DFT results

Q: What does r2SCAN meta-GGA give for the (130) surface plane of ScPdZn (#63) (outermost layer Pd, subsurface Sc)?
A: The average surface stress (f_xx + f_yy)/2 (positive in tension) is 1.1 N/m.

Q: What does r2SCAN meta-GGA give for the (100) surface plane of LaCoIn5 (#123) (outermost layer a half-occupied layer of In, subsurface LaCoIn2)?
A: The average surface stress (f_xx + f_yy)/2 (positive in tension) is 0.8 N/m.

Q: What does r2SCAN meta-GGA give for the (101) surface plane of V5Ge3 (#140) (outermost layer V, subsurface Ge)?
A: The average surface stress (f_xx + f_yy)/2 (positive in tension) is 0.8 N/m.

Q: What does r2SCAN meta-GGA give for the (-111) surface plane of Ni7PtSi8 (#2) (outermost layer 2 Si, subsurface NiPt)?
A: The average surface stress (f_xx + f_yy)/2 (positive in tension) is 1.9 N/m.